Calculated properties

## SiCO4 in C2221, substitutional B on the C site (BC), substitution level 1/4
vdW-DF-cx results
remark: doubtful: it includes the strain energy of another functional's geometry
substitution energy E_sub: -2.11 eV

## Sc2VN3(10-10) slab in P-3m1, 5.3 Å slab
r2SCAN+D3(BJ) results
calculated band gap: 0.00 eV

## Ga(010) slab in Cmce, 11.5 Å slab
LDA results
remark: doubtful: it includes the strain energy of another functional's geometry
surface energy σ: 1.15 J m-2
experiment: Ga (Cmce): mean surface energy 0.767 J/m² (283 to 293 K)

## WSSe in Cm, sheet, 1 layer
HSE06@PBE results
valence band maximum below the vacuum level: 5.52 eV

## CdZnO2 in P3m1, (11-20) surface, 5.1 Å film
PBEsol results
valence band maximum below the vacuum level: 5.85 eV

## In2AsSb in Pmn21, (100) surface, 6.8 Å film
PBE results
surface energy σ: 0.41 J m-2

## Na2MnN2 in P-3m1
r²SCAN results
electronic density of states near the Fermi level (within about 0.2 eV): 0.272 states/eV per atom
spin polarization P close to the Fermi level: 35.12 %
highest spin moment of any atom: 2.625 μ_B

## Ni3Sn2Bi2 in C2/m
PBEsol results
smallest interatomic separation: 2.550 angstrom

## Hf2Pt2SeS7, 2D sheet
HSE06 results
remark: doubtful: it includes the strain energy of another functional's geometry
mixing energy relative to isostructural HfPtSe4 and HfPtS4 sheets: -18.14 meV per atom

## Ge7Si3 in Cm, neutral vacant Ge site (VGe) (site 6 of 7), 30-atom cell, Si-rich growth conditions
SCAN results
remark: doubtful: it includes the strain energy of another functional's geometry
E_form: 3.20 eV

## Ge5Si(11-20) slab in P3m1, 8.1 Å thick hydrogen-passivated film
LDA results
valence band maximum below the vacuum level: 4.60 eV

## HfTiSi2(100) slab in Pmn21, 7.4 Å slab
PBE results
remark: doubtful: it includes the strain energy of another functional's geometry
surface energy σ: 1.87 J m-2

## Ga5AsSb4(010) slab in Cm, 8.5 Å slab
r2SCAN+rVV10 results
valence band maximum below the vacuum level: 4.82 eV

## PbBr2 in P63mc
rVV10 results
directionally averaged hole effective mass (harmonic mean): 0.752 mₑ

## Mg2ZnO3 in P-3m1, (10-10) surface, 5.2 Å film
PBEsol results
surface energy σ: 2.33 J m-2

## ZnHgSeTe(11-20) slab in R3m, 4.3 Å slab
HSE06 results
calculated smallest direct gap: 2.585 eV